First-principles data

Within r2SCAN-D4//ωB97X-D3(BJ), the gas-phase ion-pair formation e⁻ + Ir(MeCp)(cod) → Ir(cod)⁺ + MeCp⁻ + e⁻ (cod: 1,5-cyclooctadiene) (remark: not checked against measurements) is found to have a thermochemical threshold at 0 K of 9.05 eV.

Within B2GP-PLYP-D3(BJ)//ωB97X-D3(BJ), the gas-phase dissociative electron attachment e⁻ + ZnCp → Zn + Cp⁻ (remark: not checked against measurements) is found to have a thermochemical threshold at 0 K of -1.10 eV.

the fragmentation of an isolated AsH(CF3) molecule into AsH⁻ and CF3 upon electron attachment was studied in PBE0-D3(BJ)//ωB97X-D3(BJ) (remark: not checked against measurements), where its thermochemical threshold at 0 K equals 1.41 eV.

the gas-phase dissociative ionization e⁻ + CClI → CI + Cl⁺ + 2 e⁻ was studied in PBE0-D3(BJ)//ωB97X-D3(BJ), where its thermochemical threshold at 0 K equals 16.42 eV.

Within r2SCAN-D4//ωB97X-D3(BJ), the gas-phase dissociative electron attachment e⁻ + SiMe2F(NHSiMe3) → SiMe2F⁻ + NHSiMe3 (remark: not checked against measurements) is found to have a thermochemical threshold at 0 K of 3.88 eV.

Within PBE0-D3(BJ)//ωB97X-D3(BJ), the gas-phase dissociative ionization e⁻ + GaMe3(NCMe) → GaMe3 + MeCN⁺ + 2 e⁻ (NCMe: acetonitrile) (remark: not checked against measurements) is found to have a thermochemical threshold at 0 K of 12.21 eV.

the gas-phase dissociative ionization e⁻ + Ga(allyl) → Ga + allyl⁺ + 2 e⁻ was studied in r2SCAN-D4//ωB97X-D3(BJ) (remark: not checked against measurements), where its thermochemical threshold at 0 K equals 10.49 eV.

Within B2GP-PLYP-D3(BJ)//ωB97X-D3(BJ), the gas-phase dissociative ionization e⁻ + HfCl3(NCO) → HfCl3 + NCO⁺ + 2 e⁻ (remark: not checked against measurements) is found to have a thermochemical threshold at 0 K of 17.33 eV.

Within PBE0-D3(BJ)//ωB97X-D3(BJ), the gas-phase dissociative electron attachment e⁻ + HfCp2F → HfCp2⁻ + F (remark: not checked against measurements) is found to have a thermochemical threshold at 0 K of 6.35 eV.

the electron-attachment-induced cleavage of vapor-phase SnF2(OH) into neutral SnF(OH) and the atomic fluorine anion was studied in CCSD(T)//ωB97X-D3(BJ) (remark: not checked against measurements), where its thermochemical threshold at 0 K equals -0.66 eV.

Within r2SCAN-D4//ωB97X-D3(BJ), the gas-phase dissociative ionization e⁻ + GeCl3(OtBu) → GeCl3⁺ + OtBu + 2 e⁻ (remark: not checked against measurements) is found to have a thermochemical threshold at 0 K of 12.02 eV.

Within ωB97M-V//ωB97X-D3(BJ), the reaction TaCl4(NC4H8)(g) + e⁻ → TaCl3(NC4H8)⁺(g) + Cl(g) + 2e⁻ (ligand: pyrrolidino) (remark: not checked against measurements) is found to have a thermochemical threshold at 0 K of 10.17 eV.

Within B2GP-PLYP-D3(BJ)//ωB97X-D3(BJ), the gas-phase DEA reaction BHI + e⁻ → BI⁻ + H (remark: not checked against measurements) is found to have a thermochemical threshold at 0 K of 2.39 eV.

the gas-phase ion-pair formation e⁻ + Hf(CH2Ph)Cl3 → Hf(CH2Ph)Cl2⁺ (rearranged) + Cl⁻ + e⁻ was studied in B2GP-PLYP-D3(BJ)//ωB97X-D3(BJ) (remark: not checked against measurements), where its thermochemical threshold at 0 K equals 7.19 eV.

Within CCSD(T)//ωB97X-D3(BJ), the reaction TiBr3(g) + e⁻ → TiBr2⁺(g) + Br(g) + 2e⁻ (remark: not checked against measurements) is found to have a thermochemical threshold at 0 K of 11.82 eV.

the gas-phase DEA reaction SiHF2Cl + e⁻ → SiHF2⁻ + Cl was studied in r2SCAN-D4//ωB97X-D3(BJ) (remark: not checked against measurements), where its thermochemical threshold at 0 K equals 3.39 eV.

the gas-phase dissociative ionization e⁻ + HfCl3 → HfCl2 + Cl⁺ + 2 e⁻ was studied in B2GP-PLYP-D3(BJ)//ωB97X-D3(BJ) (remark: not checked against measurements; spin-contaminated), where its thermochemical threshold at 0 K equals 18.10 eV.

Within r2SCAN-D4//ωB97X-D3(BJ), the gas-phase dissociative ionization e⁻ + Ni(OAc)2 → Ni(OAc)⁺ + OAc + 2 e⁻ (remark: not checked against measurements; a ground state's spin is unsure) is found to have a thermochemical threshold at 0 K of 11.90 eV.

the reaction AlHI(g) + e⁻ → AlI⁺(g) + H(g) + 2e⁻ was studied in PBE0-D3(BJ)//ωB97X-D3(BJ) (remark: not checked against measurements), where its thermochemical threshold at 0 K equals 10.23 eV.

the gas-phase dissociative ionization e⁻ + MoCl5(OH) → MoCl5⁺ + OH + 2 e⁻ was studied in B2GP-PLYP-D3(BJ)//ωB97X-D3(BJ) (remark: not checked against measurements), where its thermochemical threshold at 0 K equals 11.06 eV.

the gas-phase dissociative electron attachment e⁻ + Se(vinyl) → Se + C2H3⁻ was studied in PBE0-D3(BJ)//ωB97X-D3(BJ) (remark: not checked against measurements), where its thermochemical threshold at 0 K equals 2.75 eV.

the gas-phase dissociative electron attachment e⁻ + ZrCl3Br → ZrCl2Br⁻ + Cl was studied in PBE0-D3(BJ)//ωB97X-D3(BJ) (remark: not checked against measurements; a ground state's spin is unsure), where its thermochemical threshold at 0 K equals 3.52 eV.

Within B2GP-PLYP-D3(BJ)//ωB97X-D3(BJ), the gas-phase dissociative electron attachment e⁻ + WF5(NEtMe) → WF4(NEtMe) + F⁻ (remark: not checked against measurements) is found to have a thermochemical threshold at 0 K of 1.17 eV.

Within r2SCAN-D4//ωB97X-D3(BJ), the electron-induced heterolytic cleavage TaCl4(OH) → TaCl3(OH)⁺ + Cl⁻ in the gas phase (remark: not checked against measurements) is found to have a thermochemical threshold at 0 K of 7.00 eV.